1T-PtSe2, substitutional P on the Se site, doped with 16.7% phosphorus by r2SCAN+D3(BJ) (remark: doubtful: the average over energy may be far from the value at the Fermi level itself, and can even change the other way) -> density of states within about 0.4 eV of the Fermi level 0.226 states/eV per atom
Pb3S2Se (100) surface (space group C2/m), 19.3 Å thick by DFT-PBEsol -> calculated band gap 0.39 eV
zinc-blende GaSb (space group F-43m) by DFT-PBEsol -> lattice constant a 6.111 Å, density 5.572 g/cm³, mean distance to the nearest neighbour 2.646 Å, shortest distance between two atoms 2.646 Å; vs expt.: a = 6.095 Å (298 K), density 5.6 g/cm³
CdInGaO4 (space group Imma) by PW91 -> calculated band gap 1.05 eV
BiSbSeTe2 (space group R3m), nanosheet, layer count 2 by PBE+D3(BJ) -> calculated smallest direct gap 0.486 eV
TiVO4 (100) surface (space group Cmmm), 6.5 Å thick by MACE-MPA-0 (machine-learned potential) -> surface energy 0.21 J/m2
LiSbSe2 (space group P4/nmm), nanosheet, layer count 2 by PBE+D3 -> cleavage energy 0.60 J/m2
LaLuY2O6 (space group P3m1) by SevenNet-0 (machine-learned potential) -> elastic constant C44 61.47 GPa, highest zone-centre vibration of the computed cell 532.2 cm⁻¹, Poisson's ratio (Hill average) 0.404, longitudinal speed of sound in a polycrystal 4.960 km/s, transverse speed of sound in a polycrystal 1.995 km/s, elastic Debye temperature 277.5 K